Simulation summary

Task: estimate the r²SCAN result for Fe3Ir (space group R-3m, #166).
Answer: avg. Bader vol. (Fe) 11.1 Å3 and avg. Bader vol. (Ir) 17.9 Å3

Task: estimate the r²SCAN result for KLiZnO2 (space group C2/m, #12).
Answer: avg. Bader vol. (K) 17.9 Å3, avg. Bader vol. (Li) 2.8 Å3, avg. Bader vol. (Zn) 11.1 Å3 and avg. Bader vol. (O) 15.8 Å3

Task: estimate the r²SCAN result for Ni3RuSi2 (space group Pmc2_1, #26).
Answer: avg. Bader vol. (Ni) 11.2 Å3, avg. Bader vol. (Ru) 15.0 Å3 and avg. Bader vol. (Si) 10.1 Å3

Q: What does r2SCAN+rVV10 give for W2Te3Se (space group P-6m2, #187)?
A: The avg. Bader vol. (W) is 16.2 Å3, the avg. Bader vol. (Te) is 29.3 Å3 and the avg. Bader vol. (Se) is 25.8 Å3.

Task: estimate the r²SCAN result for HfZrGe (space group I4/mmm).
Answer: avg. Bader vol. (Hf) 17.3 Å3, avg. Bader vol. (Zr) 16.6 Å3 and avg. Bader vol. (Ge) 25.3 Å3

Q: What does r²SCAN give for BaNiN (space group Pnma, #62)?
A: The avg. Bader vol. (Ba) is 26.1 Å3, the avg. Bader vol. (Ni) is 18.9 Å3 and the avg. Bader vol. (N) is 14.5 Å3.

Task: estimate the r²SCAN result for Hf4Zn2Al5 (space group P2/m, #10).
Answer: avg. Bader vol. (Hf) 16.8 Å3, avg. Bader vol. (Zn) 18.2 Å3 and avg. Bader vol. (Al) 18.3 Å3

Task: estimate the r²SCAN result for TaVIr2 (space group P4/mmm, #123).
Answer: avg. Bader vol. (Ta) 12.4 Å3, avg. Bader vol. (V) 9.5 Å3 and avg. Bader vol. (Ir) 18.9 Å3

Q: What does r²SCAN give for TiPd12Sn3 (space group P4/mmm)?
A: The avg. Bader vol. (Ti) is 9.6 Å3, the avg. Bader vol. (Pd) is 16.2 Å3 and the avg. Bader vol. (Sn) is 15.5 Å3.

Task: estimate the r²SCAN result for EuMnOTe2 (space group C2/m, #12).
Answer: avg. Bader vol. (Eu) 18.5 Å3, avg. Bader vol. (Mn) 11.7 Å3, avg. Bader vol. (O) 13.5 Å3 and avg. Bader vol. (Te) 34.3 Å3

Q: What does r²SCAN give for YPd2O4 (space group I4_1/a, #88)?
A: The avg. Bader vol. (Y) is 11.8 Å3, the avg. Bader vol. (Pd) is 13.4 Å3 and the avg. Bader vol. (O) is 11.0 Å3.

Q: What does r²SCAN give for Co3Zn22 (space group C2/m, #12)?
A: The avg. Bader vol. (Co) is 12.7 Å3 and the avg. Bader vol. (Zn) is 13.7 Å3.

Q: What does r²SCAN give for NdSbO4 (space group P2_1/c, #14)?
A: The avg. Bader vol. (Nd) is 16.3 Å3, the avg. Bader vol. (Sb) is 9.1 Å3 and the avg. Bader vol. (O) is 13.6 Å3.

Task: estimate the r²SCAN result for SrBiIn2O6 (space group R3, #146).
Answer: avg. Bader vol. (Sr) 16.8 Å3, avg. Bader vol. (Bi) 16.9 Å3, avg. Bader vol. (In) 12.0 Å3 and avg. Bader vol. (O) 14.2 Å3

Task: estimate the r²SCAN result for weberite-type Ag2Te2O7.
Answer: avg. Bader vol. (Ag) 17.9 Å3, avg. Bader vol. (Te) 8.8 Å3 and avg. Bader vol. (O) 12.6 Å3

Q: What does r2SCAN+rVV10 give for La4SiTe2S (space group P2/m, #10)?
A: The avg. Bader vol. (La) is 24.0 Å3, the avg. Bader vol. (Si) is 35.9 Å3, the avg. Bader vol. (Te) is 41.9 Å3 and the avg. Bader vol. (S) is 30.4 Å3.

Q: What does r²SCAN give for Ca2Pd7InP3 (space group I-4m2, #119)?
A: The avg. Bader vol. (Ca) is 12.9 Å3, the avg. Bader vol. (Pd) is 18.6 Å3, the avg. Bader vol. (In) is 15.3 Å3 and the avg. Bader vol. (P) is 17.4 Å3.

Task: estimate the r²SCAN result for NaCa5O6 (space group C2/m, #12).
Answer: avg. Bader vol. (Na) 8.1 Å3, avg. Bader vol. (Ca) 11.6 Å3 and avg. Bader vol. (O) 16.5 Å3

Task: estimate the r²SCAN result for Ca2Ir3Si5 (space group C2/c, #15).
Answer: avg. Bader vol. (Ca) 12.2 Å3, avg. Bader vol. (Ir) 24.2 Å3 and avg. Bader vol. (Si) 13.6 Å3

Task: estimate the r²SCAN result for Y2Au4ZnIn (space group P4/mmm, #123).
Answer: avg. Bader vol. (Y) 14.2 Å3, avg. Bader vol. (Au) 24.8 Å3, avg. Bader vol. (Zn) 14.9 Å3 and avg. Bader vol. (In) 19.6 Å3

Task: estimate the r²SCAN result for Mg3Pt2 (space group C2/m, #12).
Answer: avg. Bader vol. (Mg) 5.6 Å3 and avg. Bader vol. (Pt) 32.1 Å3

Task: estimate the r²SCAN result for GaAlO3 (space group Pna21).
Answer: avg. Bader vol. (Ga) 7.5 Å3, avg. Bader vol. (Al) 3.3 Å3 and avg. Bader vol. (O) 12.3 Å3

Task: estimate the r2SCAN+rVV10 result for K3Sc3UTe8 (space group R-3m, #166).
Answer: avg. Bader vol. (K) 22.5 Å3, avg. Bader vol. (Sc) 12.0 Å3, avg. Bader vol. (U) 22.7 Å3 and avg. Bader vol. (Te) 47.9 Å3

Q: What does r²SCAN give for Ta4NbMo3 (space group Pmmm, #47)?
A: The avg. Bader vol. (Ta) is 16.2 Å3, the avg. Bader vol. (Nb) is 16.4 Å3 and the avg. Bader vol. (Mo) is 18.1 Å3.

Q: What does r²SCAN give for FeAsSe (space group P2_1/c, #14)?
A: The avg. Bader vol. (Fe) is 10.5 Å3, the avg. Bader vol. (As) is 17.8 Å3 and the avg. Bader vol. (Se) is 18.8 Å3.

Task: estimate the r²SCAN result for CrCo2Pt3 (space group Cmmm, #65).
Answer: avg. Bader vol. (Cr) 9.8 Å3, avg. Bader vol. (Co) 10.2 Å3 and avg. Bader vol. (Pt) 17.5 Å3

Task: estimate the r2SCAN+rVV10 result for SrPmAgTe3 (space group P2_1/m, #11).
Answer: avg. Bader vol. (Ag) 21.5 Å3, avg. Bader vol. (Sr) 20.7 Å3, avg. Bader vol. (Pm) 20.2 Å3 and avg. Bader vol. (Te) 44.0 Å3

Task: estimate the r2SCAN+U result for CuMg30FeO32 (space group P4/mmm, #123).
Answer: avg. Bader vol. (Cu) 8.8 Å3, avg. Bader vol. (Mg) 4.5 Å3, avg. Bader vol. (Fe) 8.8 Å3 and avg. Bader vol. (O) 13.9 Å3

Task: estimate the r²SCAN result for Ba3Sn (space group P63/m).
Answer: avg. Bader vol. (Ba) 39.0 Å3 and avg. Bader vol. (Sn) 62.3 Å3

Task: estimate the r²SCAN result for URhAl (space group P-62m, #189).
Answer: avg. Bader vol. (U) 20.8 Å3, avg. Bader vol. (Rh) 25.5 Å3 and avg. Bader vol. (Al) 10.4 Å3

Task: estimate the r²SCAN result for Mg2Ni2Cu (space group P4/mbm).
Answer: avg. Bader vol. (Mg) 6.0 Å3, avg. Bader vol. (Ni) 20.5 Å3 and avg. Bader vol. (Cu) 18.4 Å3

Q: What does r²SCAN give for Sc4NiPt2Ag (space group R-3m, #166)?
A: The avg. Bader vol. (Sc) is 10.7 Å3, the avg. Bader vol. (Ni) is 19.6 Å3, the avg. Bader vol. (Pt) is 28.4 Å3 and the avg. Bader vol. (Ag) is 22.3 Å3.